Compound, Symmetry, System, Method, Remark, Calculated band gap [eV]
CoRh3P4S4, R3, -, GW (G0W0 from r²SCAN), -, 1.83
NbRu2Al3, P4/mmm, +2.25% shear strain between [001] and [100], DFT (r2SCAN), -, 0.00
GdCuSTe, R-3m, +0.5% uniaxial strain along [0001], hybrid DFT (HSE06), -, 1.73
Sc2SnTe, I-42d, -, hybrid DFT (HSE06), -, 0.82
V2Sn3S6Se4, P3m1, -, TM, -, 0.00
Cs2KAg3O6, C2/m, on the lattice of KRb2Ag3O6, DFT-PBEsol, -, 0.68
In3Al4AsBi6, R3m, "+1.6% uniaxial strain along [0001], other dimensions held", hybrid DFT (HSE06), -, 0.00
Ba2BiSbO6, R-3, +1% biaxial strain in the (0001) plane, QSGW, -, 3.80
I2Br, C2, +1% uniaxial strain along [100], HSE06+D3, doubtful: it relaxed to a cell whose proportions differ from the given one's by over 8%, 2.27
Mn2Pd4InSb, R-3m, -, hybrid DFT (HSE06), -, 0.00
TaWGe2Si2, C2/m, at 2.5 GPa, hybrid DFT (HSE06), -, 0.00
ordered Mg0.5Zn0.5S, P-4m2, "+1.5% biaxial strain in the (001) plane, other dimensions held", hybrid DFT (HSE06), -, 3.61
MgIn2HfO6, R-3, -1.5% uniaxial strain along [1-100], DFT (r2SCAN), -, 3.19
Ca2CrTaO6, C2/m, -, DFT-PBEsol, -, 0.90
Mg2PbZnTe4, Pm, -, hybrid DFT (HSE06), -, 1.29
Mg2NiO4, Cmmm, on the lattice of Mg2PdO4, RS-DDH, -, 2.86